We ran r²SCAN+rVV10 on a free-standing (110) film of 8 cation layers cut from polar orthorhombic (Pca21) ZrO2 (polar axis c, with 1 × (O replaced by 2 Cl) on each face per 37 Å² cell) (remark: not checked against measurements) and found that its average bond distance of surface chlorine coordinated by 1 cation is 2.38 Å, its mean q_Bader of surface Cl bound to 1 cation is -0.64 e, its average metal–chlorine bond distance for surface Cl bonded to 2 cations is 2.71 Å, its Bader partial charge averaged over surface chlorine atoms bridging 2 cations is -0.70 e, its average metal–oxygen bond distance for surface O bonded to 3 cations is 2.10 Å and its Bader partial charge averaged over surface oxygen atoms bridging 3 cations is -1.30 e.
When a free-standing (001) film of 6 cation layers cut from polar orthorhombic (Pca21) Hf0.5Zr0.5O2 (polar axis c, Hf and Zr in alternate planes, with 1 × (O replaced by 2 Cl) on each face per 26 Å² cell, faces named by its polarization as cut) is calculated with r²SCAN+rVV10 (remark: not checked against measurements; the film left that phase as it relaxed, and what it became depends on the search), the mean bond length of Cl bound to 1 cation (at the polarization's positive face) is 2.39 Å, the mean Bader charge of Cl bound to 1 cation (at the polarization's positive face) is -0.62 e, the ⟨M–Cl⟩ bond length of 2-coordinated Cl at the positive polar (P⁺) termination is 2.53 Å, the mean QTAIM charge of Cl with 2 nearest-neighbour cations at the polarisation's positive face is -0.64 e, the ⟨M–O⟩ bond length of 2-coordinated O at the positive polar (P⁺) termination is 1.93 Å and the mean QTAIM charge of O with 2 nearest-neighbour cations at the polarisation's positive face is -1.18 e.
We ran r²SCAN+rVV10 on a freestanding (001)-oriented tetragonal HfO2 (P42/nmc) thin film with a thickness of 6 cation layers (reference cell for hkl: 3.6 × 3.6 × 5.2 Å, adsorbate loading per face: 1 HCl per 25 Å²) (remark: not checked against measurements; the film left that phase as it relaxed, and what it became depends on the search; sensitive to the arrangement of H) and found that its mean bond length of Cl bound to 1 cation (at the face with the lower vacuum level) is 2.44 Å, its mean Bader charge of Cl bound to 1 cation (at the face with the lower vacuum level) is -0.68 e, its average bond length of 2-fold coordinated O at the surface with the lower vacuum level is 1.96 Å, its mean net Bader charge of O with 2 nearest-neighbor cations at the face with the lower E_vac is -1.25 e, its average bond length of 3-fold coordinated O at the surface with the lower vacuum level is 2.04 Å and its mean net Bader charge of O with 3 nearest-neighbor cations at the face with the lower E_vac is -1.28 e.